DFT results

Calculations on a neutral nickel vacancy (site 1 of 3) in tetragonal intermetallic CoNi2Al3 (space group P4/mmm, no. 123) (48-atom supercell) with r²SCAN (remark: doubtful) yield a net spin magnetization integrated over the cell of 4.681 μ_B.
Calculations on an aluminum atom occupying a mercury lattice site in triclinic CuHgF5 (copper mercury fluoride) (space group P-1, no. 2) (sublattice concentration 1/4) with LDA (remark: doubtful: the run may have ended in a false, metastable or unconverged electronic or spin state) yield a net spin magnetization integrated over the cell of 0.000 μ_B and a largest local magnetic moment (spin contribution) of 0.000 μ_B.